First-principles data

A germanium atom occupying an aluminum lattice site (Ge_Al) in Sc2AlSi2 (#127) (sublattice concentration 1/6) was studied in r²SCAN, where its substitutional energy equals 1.0 eV. Y substituting for La in La2Ru2CGe2 (C2/m) (1 in 8) was studied in r²SCAN, where its substitutional energy equals 0.1 eV. Within AM05, an arsenic atom occupying a tellurium lattice site (As_Te) (site 2 of 5) in Cd3Hg2Te5 (#8) (sublattice concentration 1/15) (remark: doubtful: it includes the strain energy of another functional's geometry) is found to have a substitutional energy of 1.1 eV. An oxygen atom occupying a nitrogen lattice site (O_N) in LaNiSiN (#129) (sublattice concentration 1/8) was studied in HSE06, where its substitutional energy equals -2.6 eV.